Calculated properties

## YAlGa2N4 [No. 82], +1.6% axial strain along [001] at fixed cross-section
DFT (PBEsol) results
harmonic average of the effective mass of holes over crystal directions: 1.802 m_e
energy difference ΔE with respect to the unstrained lattice: 1.774 meV/atom
uniaxial stress (tension positive): 2.993 GPa